C (space group Fd-3m), B on C's site next to Be on C's site, in its lowest form at each charge by r²SCAN → Ω_rel for q = -1 with EF at the valence-band maximum 5.9 Å^3, relaxation volume in charge state -1 with the Fermi level at the conduction band minimum 5.0 Å^3, formation energy shift per percent of tensile biaxial (001) strain, q = -1, at EF = EV -294 meV/%, minimum ∂E_form/∂ε over orientations, uniaxial tension along [110] with lateral relaxation, charge state -1, Fermi level at Ev -203 meV/%, max. dE_f/dε over orientations (uniaxial stress ∥ [110], tensile ε > 0, q = -1, EF = E_VBM) -87 meV/%
isolated Ag adatom on W(110) under 3% biaxial tensile strain by r2SCAN+rVV10 (remark: this method missed its lab check on metal adatoms) → energy of adsorption from the free atom (negative for stable adsorption) -3.210 eV
amorphous In-Ga-Zn oxide (In:Ga:Zn = 2:3:1), O atom (bonded to 1 In, 1 Ga and 2 Zn; 3.94 Å from the defect) at interstitial H (charge -1; as a hydroxyl; nearest metals In at 2.6 Å, In at 2.7 Å, In at 2.7 Å, In at 2.8 Å and In at 2.9 Å) by r²SCAN (remark: such values missed their lab check; a learned potential made the glass; it may ionize in a larger cell; metals trap two of the electrons, and in HSE06 such forms are almost never as stable as charge +1; includes a lasting rearrangement of the glass) → C_Q(¹⁷O) 1.87 MHz, EFG tensor asymmetry 0.64
vacuum-separated ZrO2 (101) slab containing 6 cation planes and constructed from the tetragonal structure (space group P42/nmc), 3.6 × 3.6 × 5.2 Å indexing cell, 2 H2O per face, 1 Zr replaced by Sr and 1 missing O per 45 Å² cell, dopants in the middle layers by PBEsol on r2SCAN+rVV10 geometries (remark: not checked against measurements; includes a rearrangement of a face) → dissolution energy of rocksalt SrO with displaced host cations forming monoclinic ZrO2 0.299 eV per Sr
rhombohedral zinc indium gallium oxide (ZnInGaO4) (space group R3m, rhombohedral), oxygen-site boron, ordered supercell, O site with 3 Ga + 1 Zn neighbours, charge state +3, B relaxed off-site (interstitial–vacancy-like) by r²SCAN (remark: its structure depends on the supercell's size) → interatomic distance from B to its 3rd nearest Ga among the neighbours of B and of its original site 4.07 Å, longitudinal spring constant between boron and its 3rd nearest gallium atom among the neighbors of its relaxed and initial positions 0.3 eV/Å²
bare GaAs(110) slab, etch step (*As)2(*AsBr)GaBr → the surface without it + GaBr(g) (GaBr leaving; once the site has reacted with 1 Br2), 1.35 nm² surface cell by r2SCAN+rVV10 → outward surface dipole change per cell from before to after the step, with any gas-phase product removed 0.23 e Å
Ru(GeCl3)2(CO)4 in the solid state, crystalline molecular solid, P21/c symmetry, primitive-cell Z = 2 by r2SCAN+rVV10//rev-vdW-DF2 (remark: the same calculation in rev-vdW-DF2 missed its lab check on differences between like compounds; melting and decomposition are ignored; a very soft mode may overstate the entropy and pressure) → decimal logarithm of the saturated vapour pressure in Pa at 25 °C -2.9, decimal logarithm of the saturated vapour pressure in Pa at 50 °C -1.3, decimal logarithm of the saturated vapour pressure in Pa at 100 °C 1.3, decimal logarithm of the saturated vapour pressure in Pa at 150 °C 3.2, T_subl at p_sat = 1 Torr 394 K
non-crystalline In–Ga–Zn oxide with [In]:[Ga]:[Zn] = 1:3:6, O atom (bonded to 2 In and 2 Zn; 3.15 Å from the defect) at interstitial H (charge +1; as a hydroxyl; nearest metals Zn at 2.3 Å, Ga at 2.5 Å, Ga at 2.6 Å, Zn at 2.7 Å and Ga at 3.1 Å) by LAK on r2SCAN geometries (remark: such values missed their lab check; a learned potential made the glass) → C_Q(¹⁷O) 2.16 MHz